formula  case  functional  remark  oxygen-17 quadrupolar coupling C_Q [MHz]
low-density a-InGaZnO4 model with ρ = 5.24 g·cm⁻³  O atom (bonded to 2 In, 1 Ga and 1 Zn; 3.29 Å from the defect) at an O vacancy holding one H (charge +1; as H on metal; the missing O was bonded to 1 In, 1 Ga and 1 Zn; nearest metals Zn at 1.9 Å, In at 2.2 Å, Zn at 2.7 Å, Ga at 2.9 Å and In at 3.2 Å)  HSE06 on r2SCAN geometries  such values missed their lab check; a learned potential made the glass  -2.85